First-principles data

We ran r2SCANh on Pb2STe in R-3m and found that its calculated widest DOS gap near the Fermi level E_F is 1.158 eV and its calculated occupied-unoccupied gap is 1.158 eV.
When a calcium dopant on a cadmium site (Ca_{Cd}) in cinnabar-type CdTe (1/12 substitution) is calculated with DFT (r2SCAN), the calculated widest DOS gap near the Fermi level E_F is 0.805 eV and the calculated occupied-unoccupied gap is 0.805 eV. Experimentally, undoped CdTe (F-43m) has a band gap of 1.4 eV (298 K, direct).